Al3B2Sb5 [I-4m2]
functional: SCAN
mean electron mass: 0.27 electron masses

Cs2MoOCl5 [I4mm]
functional: PBEsol
mean electron mass: 1.80 electron masses

La2GeBr2 [P-3m1]
functional: MVS
mean electron mass: 0.41 electron masses

Ba2PbTeO6 [C2/m]
functional: PBEsol
remark: doubtful
mean electron mass: 0.42 electron masses

carbon dioxide-III, at a pressure of 1 GPa
functional: HSE06+D3
mean electron mass: 0.70 electron masses

strontium oxide (SrO) [P6_3/mmc]
functional: PBEsol
mean electron mass: 0.69 electron masses
measured: SrO (Fm-3m): electron mass = 0.77 m_e (polaron, Hall mobility)

LiAgB2S4 [I-4]
functional: PBEsol+D3(BJ)
mean electron mass: 0.44 electron masses

Mg4SSe3 [Amm2], (001)-plane biaxial strain: +1.2%
functional: mTASK
remark: doubtful
mean electron mass: 0.37 electron masses

C8H14O4 [P1], at a pressure of 1 GPa
functional: PBEsol+D3
remark: doubtful
mean electron mass: 6.29 electron masses

HP1-silicon disulfide, +3.6% shear deformation between [010] and [100]
functional: TASK
mean electron mass: 0.75 electron masses

C6H10F6N2Si [P2/c], at 8 GPa
functional: LDA
mean electron mass: 1.42 electron masses

C6HBr2N3O6 [C2], at a pressure of 1.5 GPa
functional: TASK
mean electron mass: 6.22 electron masses